DFT results

Within HSE06 on r2SCAN geometries, an In atom (neighbours O at 2.05, 2.15, 2.17 and 2.21 Å; H at 1.81 Å; nearest metal Zn at 3.20 Å; 1.81 Å from the defect) at an O vacancy holding one H (charge +1; as H on metal; the missing O was bonded to 2 In and 1 Zn; nearest metals In at 1.9 Å, In at 2.0 Å, In at 3.2 Å, Zn at 3.4 Å and In at 3.4 Å) in low-density non-crystalline InGaZnO4 (mass density 5.53 g/cm³) (remark: such values missed their lab check, which had only other elements; a learned potential made the glass; includes a lasting rearrangement of the glass) is found to have a QCC C_Q for In-115 of -191 MHz and an asymmetry parameter of the nuclear quadrupole interaction of 0.36. MoCl5 adsorbed on a full inhibitor layer of (dimethylamino)trimethylsilane (bound by SiMe3(NMe2) → SiC5H14N* + ½ H2; 1.9 per nm²), less one molecule per cell, on clean ruthenium (0001) surface (1.57 nm² cell, gas at 10 Pa) was studied in transition-state theory on optB88-vdW//r2SCAN+rVV10 (remark: not checked against measurements; with estimated vibrations), where its log10 of the equilibrium fractional coverage by the intact molecule at 400 °C, ignoring reactions equals 0.0. Within HSE, a C–H defect pair (C_O–H_i) in alpha-quartz O2Si (space group P3221, trigonal) (net spin 1 μB at charge 0 and 0 μB at charge -1) (remark: such energies were too low in their lab check) is found to have a vertical emission energy for radiative electron capture at charge state 0 of 1.50 eV, a vertical absorption energy for exciting an electron from the defect at charge -1 to the conduction band of 3.85 eV, a vertical emission energy for recombination of a valence band hole with the defect in charge state -1 of 3.97 eV and a vertical absorption energy for exciting a valence band electron to the defect at charge 0 of 6.32 eV. Within DD-r2SCAN, interstitial H next to interstitial O in diamond cubic Si (space group Fd-3m) (in its lowest form at each charge) is found to have an ε(+/−) − E_v of 0.67 eV, a linear pressure coefficient of ε(+1/-1) − E_VBM of -16 meV/GPa and a pressure coefficient of the (+1/-1) transition level relative to the conduction band, as depth below the CBM of -1 meV/GPa.